Calculated properties

Calculations on cubic PbNbO<sub>3</sub> (Pm-3m) with WC yield a density of states within about 0.4 eV of the Fermi level of 0.391 states/eV per atom.
Calculations on trigonal WTi<sub>2</sub>C<sub>2</sub>Si (P3m1) with N12 yield a density of states within about 0.4 eV of the Fermi level of 0.408 states/eV per atom.
With DFT-PBEsol, we obtain for a Sb substitutional on Ge (Sb<sub>Ge</sub>) in rhombohedral ordered Ge<sub>0.125</sub>Si<sub>0.875</sub> (R-3m) (+0.8% biaxial strain in the (0001) plane (cubic {111}), 1 in 4 substituted) a density of states within about 0.4 eV of the Fermi level of 0.451 states/eV per atom.
Calculations on a neutral Sn antisite on the Si site (Sn<sub>Si</sub>) (site 4 of 5) in monoclinic Sn<sub>2</sub>Si<sub>5</sub>C (Pm) (32 atoms/cell) with HISS yield a density of states within about 0.4 eV of the Fermi level of 0.162 states/eV per atom.
With rVV10, we obtain for trigonal Zr<sub>6</sub>Al<sub>2</sub>P (P31m) a density of states within about 0.4 eV of the Fermi level of 1.030 states/eV per atom.
Calculations on an In substitutional on Fe (In<sub>Fe</sub>) in tetragonal FeRh<sub>2</sub>S<sub>4</sub> (I4<sub>1</sub>/amd) (1/4 substitution) with DFT-PBEsol (remark: doubtful) yield a density of states within about 0.4 eV of the Fermi level of 0.504 states/eV per atom, a spin polarisation near the Fermi level of -19.36 %, a net spin moment of the cell of 3.474 μB and a largest spin moment on one atom of 2.267 μB.
With DFT-PBEsol, we obtain for a Ga substitutional on Si (Ga<sub>Si</sub>) (6-fold site) in triclinic SrAu<sub>3</sub>Si<sub>2</sub> (P-1) (1/8 substitution) a density of states within about 0.4 eV of the Fermi level of 0.370 states/eV per atom.
Calculations on a neutral Y vacancy (V<sub>Y</sub>) (next to 2 Ni and 5 Pt) in monoclinic Y<sub>3</sub>Pt<sub>2</sub>Ni (P2<sub>1</sub>/m) (24 atoms/cell) with DFT-r2SCAN yield a density of states within about 0.4 eV of the Fermi level of 0.595 states/eV per atom.
Calculations on a Zn substitutional on Pd (Zn<sub>Pd</sub>) in rhombohedral BaPdNiGa (R3m) (1/8 substitution) with optPBE-vdW yield a density of states within about 0.4 eV of the Fermi level of 0.568 states/eV per atom.
With DFT-r2SCAN, we obtain for a neutral C antisite on the B site (C<sub>B</sub>) (next to 2 B and 1 C) in orthorhombic LuB<sub>2</sub>C (Pbam) (32 atoms/cell) a density of states within about 0.4 eV of the Fermi level of 0.177 states/eV per atom.
With r2SCAN+SOC, we obtain for a neutral Ge vacancy (V<sub>Ge</sub>) in orthorhombic TiIrGe (Pnma) (24 atoms/cell) a density of states within about 0.4 eV of the Fermi level of 0.546 states/eV per atom.
With DFT-PBEsol, we obtain for a Bi substitutional on Ti (Bi<sub>Ti</sub>) in C11b Ti<sub>2</sub>Pd (Bi doping level: 10%) a density of states within about 0.4 eV of the Fermi level of 0.830 states/eV per atom.
With DFT-HSE06, we obtain for tetragonal V<sub>5</sub>W<sub>11</sub> (P4/mmm) a density of states within about 0.4 eV of the Fermi level of 0.410 states/eV per atom.
With DFT-PBEsol, we obtain for a neutral H interstitial in Y10Sn3As3 (P-62m) (32-atom cell) a density of states within about 0.4 eV of the Fermi level of 0.701 states/eV per atom.
With r2SCAN+rVV10, we obtain for a Pt substitutional on Ni (Pt<sub>Ni</sub>) (site 1 of 3) in monoclinic Ni<sub>5</sub>AuAgIn<sub>5</sub> (Cm) (1/15 substitution) a density of states within about 0.4 eV of the Fermi level of 0.448 states/eV per atom.
With DFT-r2SCAN, we obtain for neutral O in an interstitial position (O<sub>i</sub>) in tetragonal Pt<sub>4</sub>Ni (I4/m) (30 atoms/cell) a density of states within about 0.4 eV of the Fermi level of 1.076 states/eV per atom, a spin polarisation near the Fermi level of -24.69 %, a net spin moment of the cell of 13.56 μB and a largest spin moment on one atom of 1.147 μB.
Calculations on a neutral W vacancy (next to 2 Ge and 8 Si) in W2Mo2GeSi7 (Cm) (36-atom cell) with DFT-HSE06 yield a density of states within about 0.4 eV of the Fermi level of 0.088 states/eV per atom.
With DFT-PBEsol, we obtain for monoclinic TiNi<sub>2</sub>Si<sub>6</sub> (C2/m) a density of states within about 0.4 eV of the Fermi level of 0.427 states/eV per atom.
With DFT-r2SCAN, we obtain for a neutral Sr vacancy (V<sub>Sr</sub>) (site 2 of 2) in orthorhombic SrCu (Pnma) (32 atoms/cell) a density of states within about 0.4 eV of the Fermi level of 0.535 states/eV per atom.
With DFT-r2SCAN, we obtain for infinite-layer SrCuO<sub>2</sub> a density of states within about 0.4 eV of the Fermi level of 0.174 states/eV per atom.
Calculations on an Y substitutional on Sr (Y<sub>Sr</sub>) in hexagonal Ba<sub>3</sub>Sr<sub>2</sub>Sb<sub>3</sub> (P6<sub>3</sub>/mcm) (1/12 substitution) with SOGGA11 yield a density of states within about 0.4 eV of the Fermi level of 0.552 states/eV per atom.
Calculations on tetragonal ZrTaIr<sub>6</sub> (P4/mmm) with DFT-HSE06 yield a density of states within about 0.4 eV of the Fermi level of 0.346 states/eV per atom.
Calculations on monoclinic Sr<sub>2</sub>CaZn<sub>9</sub> (C2/m) with DFT-PBEsol yield a density of states within about 0.4 eV of the Fermi level of 0.467 states/eV per atom.
With SOGGA, we obtain for a neutral Ar interstitial in Sr2PdCu4Sb3 (P-4m2) (30-atom cell) a density of states within about 0.4 eV of the Fermi level of 0.294 states/eV per atom.